Computed values

- CH3C(N)NCH2 adsorbed on Cu(111): RPBE//rev-vdW-DF2 (remark: the same calculation in rev-vdW-DF2 missed its lab check) reaction energy to form it from the gases CH4, NH3 and H2 6.20 eV
- adsorbed PF2O on Rh(211): optB88-vdW//rev-vdW-DF2 (remark: the same calculation in rev-vdW-DF2 missed its lab check) ΔE_form (ref. H2O(g), PH3(g), HF(g), H2(g)) -3.34 eV
- Ta(N(CH3)2)2(NH3) adsorbed on N-terminated ε-TaN(10-11): r2SCAN+rVV10//rev-vdW-DF2 (remark: the same calculation in rev-vdW-DF2 missed its lab check) formation energy relative to Ta(s), CH4(g), NH3(g) and H2(g) 0.08 eV
- cyclo[C(C)CHCHCHCH](ads) on Ru(0001): RPBE//rev-vdW-DF2 (remark: the same calculation in rev-vdW-DF2 missed its lab check) formation energy referenced to gas-phase CH4 and H2 7.41 eV
- one added water molecule (whole or as two hydroxyls) in amorphous InGaZnO4 of low density (5.53 g/cm³), at a site beside a void where it rests at charge 0 as two hydroxyls, with O bonded to In at 2.11 Å, In at 2.16 Å, and O bonded to Ga at 1.89 Å, Zn at 2.02 Å, Fermi level at the conduction band minimum, against water vapour: HISS (remark: a learned potential made the glass; not checked against measurements, and a related check on crystals missed; without dispersion; one site in one model) defect formation energy, q = 0 -1.54 eV
- V_O near the interfaces of a Hf0.5Zr0.5O2/SiO2 bilayer on Si(001), 1.7 Å into the amorphous SiO2 from interface 3, the second interface of SiO2 with Hf0.5Zr0.5O2, at a site bonded to 2 Si, Fermi level at the VBM of Si, against O2 molecules: HISS (remark: one site in one model; not converged with the cell's size; not checked against measurements) formation energy (q = +2) 5.76 eV
- SiCl2CH3 adsorbed on Si-terminated hexagonal MoSi2(10-11): optB88-vdW//rev-vdW-DF2 (remark: the same calculation in rev-vdW-DF2 missed its lab check) ΔE_form (ref. CH4(g), SiH4(g), HCl(g), H2(g)) -2.29 eV
- Ti(N(CH3)2)3Cp(NH) adsorbed on N/Ti-terminated TiN(100): RPBE//rev-vdW-DF2 (remark: the same calculation in rev-vdW-DF2 missed its lab check) formation energy relative to Ti(s), CH4(g), NH3(g) and H2(g) 13.69 eV
- near-interface O interstitial at Al2O3 on GaN(0001), 3.1 Å into the amorphous Al2O3 from interface 1, the Ga face, (0001), of GaN against Al2O3, bonded to 2 Al + 1 O at charge 0, bonded to 3 Al at charge -2, Fermi level at the VBM of GaN, against O2 molecules: HSE06 (remark: one site in one model; not checked against measurements) formation energy (q = 0) 0.91 eV, formation energy (q = -1) 2.20 eV, formation energy (q = -2) 2.99 eV
- (CH3)3CN/Mo3Si(110) (Si-terminated): optB88-vdW//rev-vdW-DF2 (remark: the same calculation in rev-vdW-DF2 missed its lab check) reaction energy to form it from the gases CH4, NH3 and H2 1.71 eV
- F_O defect in a-In-Ga-O (In/Ga = 2/1), O site, original bond lengths 1.85 Å (Ga), 2.07 Å (In), 2.11 Å (In), Fermi energy at the CBM, relative to ½F2 and ½O2: DD-PBE0 (remark: a learned potential made the glass; not checked against measurements; one site in one model; may include the glass's own relaxation) defect formation energy, q = +1 -0.52 eV, defect formation energy, q = -1 1.15 eV
- single O2 molecule in an interstitial position in amorphous 2:1 In-Zn oxide, adjacent to a void, where the 0 charge state is a spin-triplet O2 molecule with one O coordinated to no cation and the other to In at 2.56 Å, Fermi energy at the conduction band edge, with respect to gaseous O2: HSE06 (relaxed in HSE06) (remark: a learned potential made the glass; not checked against measurements, and a related check on crystals missed; without dispersion; one site in one model) defect formation energy, q = 0 1.44 eV, defect formation energy, q = -1 1.23 eV, defect formation energy, q = -2 0.72 eV